NTa (space group P-6m2, No. 187), Cl_{i}, host N forced off its site and replaced there by Cl, exposed to 1 bar HCl + 1 bar H2, compound formation suppressed by r²SCAN (remark: not checked against measurements; the small cell strains the interstitial, raising its energy) -> log10 of the solubility in Cl atoms per host atom (100 °C) -142.1, log10 of the solubility in Cl atoms per host atom (400 °C) -81.1, log10 of the solubility in Cl atoms per host atom (800 °C) -52.7